Simulation summary

Task: estimate the MS2 result for SrAl$_{2}$HfO$_{6}$ (P4/mmm) (using the BaAl$_{2}$HfO$_{6}$ cell parameters).
Answer: theoretical direct band gap 2.873 eV

Task: estimate the PBE+D3 result for K₅RbCl₆ (C2/m) (biaxial ε∥ = +2.25%, (100) plane).
Answer: theoretical direct band gap 4.817 eV

Q: What does GGA-PBE give for PdNi$_{3}$ (Cmmm) (under uniaxial strain of +0.5% in the [001] direction)?
A: The atomic volume is 12.2 Å³ per atom.

Q: What does PBE+D3(BJ) give for AgBiSbI (R3m)?
A: The atomic volume is 30.2 Å³ per atom.

Task: estimate the r²SCAN+rVV10 result for ordered Al$_{0.5}$Ga$_{0.5}$As$_{0.5}$P$_{0.5}$ (Pmm2).
Answer: directionally averaged hole effective mass (harmonic mean) 0.246 m_e

Q: What does rev-vdW-DF2 give for ordered W$_{0.75}$Mo$_{0.25}$S$_{1.25}$Se$_{0.75}$ (Pm) (external pressure of 2 GPa)?
A: The longest W–neighbour distance in the first coordination sphere is 2.536 angstrom and the volume strain ε$_{V}$ is -3.837 %.

Task: estimate the DFT-LDA result for TiNbCAl (R3m).
Answer: average DOS within approximately ±0.2 eV of the Fermi level 0.299 states/eV per atom and mean carrier speed at the Fermi energy 3.242 10⁵ m/s

Q: What does r²SCAN give for Ti$_{3}$VSi$_{8}$ (Amm2) (-2.4% biaxial strain in (001), no Poisson relaxation)?
A: The theoretical band gap is 0.00 eV.

Task: estimate the PBE+D3 result for a free-standing 2D crystal of ordered In$_{0.75}$Ga$_{0.25}$Te$_{0.5}$Se$_{0.5}$ (-2% in-plane uniaxial strain perpendicular to the shortest lattice vector).
Answer: effective mass of electrons 0.21 m_e

Q: What does GGA-PBEsol give for Hf3ZrS8 (Amm2)?
A: The crystal density is 6.189 g/cc, the average nearest-neighbor distance is 2.514 angstrom, the length of lattice vector a is 4.341 angstrom, the b lattice parameter is 8.664 angstrom, the unit cell dimension c is 12.60 angstrom and the mean first-shell distance at the S site is 2.702 angstrom.

Task: estimate the PET-MAD-S 1.6 (machine-learned potential) result for LiCrRu$_{2}$ (Fm$\bar{3}$m).
Answer: atomic volume 12.2 Å³ per atom

Task: estimate the r²SCAN+rVV10 result for WTiS$_{3}$Se (P3m1) (external pressure of 1.5 GPa).
Answer: average DOS within approximately ±0.2 eV of the Fermi level 0.260 states/eV per atom